{"compound": "ZnLi2Au", "space_group": "F-43m, cubic", "method": "optB86b-vdW", "heat of formation [eV per atom]": -0.43}
{"compound": "ScSbS3", "space_group": "R3c", "method": "r²SCAN+D3(BJ)-ATM", "remark": "doubtful: it includes the strain energy of another functional's geometry", "heat of formation [eV per atom]": -1.27}
{"compound": "Mo5Ta", "space_group": "P2/m, monoclinic", "system": "-1% strain applied along the [100] axis", "method": "r²SCAN", "volume [Å³/atom]": 15.9}
{"compound": "MgSr2BN3", "space_group": "P4/mmm, tetragonal", "method": "PET-OMAD-S (machine-learned potential)", "isotropic shear modulus μ (Hill approximation) [GPa]": 31.33, "VRH Young's modulus [GPa]": 83.08, "elastic stiffness constant C11 [GPa]": 159.9, "elastic stiffness constant C12 [GPa]": 29.66, "elastic stiffness constant C13 [GPa]": 60.83, "elastic stiffness constant C33 [GPa]": 99.61}
{"compound": "Ra2AsI", "space_group": "R-3m, rhombohedral", "method": "PET-MAD-S 1.6 (machine-learned potential)", "min. optical phonon freq. at Γ (imag. as negative) [cm^-1]": 32.66}
{"compound": "ordered In0.5Al0.5N", "space_group": "Pmn2_1, orthorhombic", "system": "-0.8% strain applied along the [010] axis", "method": "r²SCAN+D3(BJ)", "computed minimum vertical band gap [eV]": 1.530, "measured": "In0.5Al0.5N (alloy, wurtzite, P63mc): optical gap 2.56 eV (film, sputtered on sapphire, degenerate n-type 10^20-10^21 cm-3, Burstein-Moss shifted)"}
{"compound": "LuIr2Al3", "space_group": "P6/mmm", "method": "MACE-MPA-0 (machine-learned potential)", "min. optical phonon freq. at Γ (imag. as negative) [cm^-1]": 24.78}
{"compound": "N", "space_group": "C2/c", "system": "at 2 GPa", "method": "rVV10", "remark": "doubtful", "unit cell dimension b [Å]": 3.623}